Simulation summary

The (100) surface of RhBi2 (space group P-1) was studied in RPA, on RPBE's structures, where its RPA adsorption energy of OH equals 0.92 eV, its O adsorption energy (RPA) equals 2.04 eV and its atomic oxygen adsorption energy minus OH adsorption energy within the random-phase approximation (RPA) equals 1.12 eV.
Within RPA, on RPBE's structures, the (001) surface of Rh2Au3Zn3 (space group Pmma) (sites: 1) is found to have a RPA adsorption energy of OH of 1.53 eV.
Within RPA, on RPBE's structures, the (0001) surface of Ag7Au11In2 (space group P-3m1) (sites: 1) is found to have a RPA adsorption energy of OH of 0.96 eV.
The (001) surface of Au2GaGe3As (space group Pmma) (sites: 1) was studied in RPA, on RPBE's structures, where its RPA adsorption energy of OH equals 1.10 eV.
Within RPA, on RPBE's structures, rhombohedral Zr₂TiPb₂C₂ (0001) (space group R3̄m, No. 166) (sites: 1) is found to have a RPA adsorption energy of OH of 0.63 eV.
tetragonal RhSn₂ (110) (space group I4/mcm, No. 140) was studied in RPA, on RPBE's structures, where its RPA adsorption energy of OH equals 0.26 eV, its O adsorption energy (RPA) equals 0.55 eV and its atomic oxygen adsorption energy minus OH adsorption energy within the random-phase approximation (RPA) equals 0.29 eV.
Within RPA, on RPBE's structures, the (001) surface of NiAuGa (space group P4mm) (sites: 1) (remark: relaxed again to a volume 8% larger than its try's) is found to have a RPA adsorption energy of OH of 0.78 eV.
Within RPA, on RPBE's structures, trigonal TlCoTe₂ (0001) (space group P3̄m1, No. 164) is found to have a RPA adsorption energy of OH of 0.33 eV.
orthorhombic ZrRh₂ (001) (space group Pnma, No. 62) (sites: 1) was studied in RPA, on RPBE's structures, where its RPA adsorption energy of OH equals -0.94 eV.
The (110) surface of RhZn (space group Pm-3m) was studied in RPA, on RPBE's structures, where its RPA adsorption energy of OH equals 0.11 eV.
cubic Rh₂ZnGe (110) (space group Fm3̄m, No. 225) (sites: 1) was studied in RPA, on RPBE's structures, where its RPA adsorption energy of OH equals 0.07 eV.
Within the study of adsorption in the RPA (on RPBE's orbitals and r2SCAN's structures), the (101) surface of anatase TiO2 (space group I41/amd) (sites: 1) is found to have a RPA adsorption energy of OH of 2.49 eV.